crystal & space group & functional & remark & energy of formation [eV per atom] \\
\hline
GaRuV & I4mm & r2SCAN+SOC & doubtful: it includes the strain energy of another functional's geometry & -0.4 \\